Compound; System; Method; Hirshfeld charge on La [e]; Hirshfeld charge per Cl atom [e]; Hirshfeld partial charge of the tert-butoxo ligand [e]; Hirshfeld spin population on the La atom; Hirshfeld spin population ρ_spin of each Cl; OtBu Hirshfeld spin population
gaseous LaCl2(OtBu)⁺; doublet, cation of: (tert-butoxo)dichlorolanthanum; ωB97X-D3(BJ); 1.11; -0.24; 0.38; 0.02; 0.01; 0.97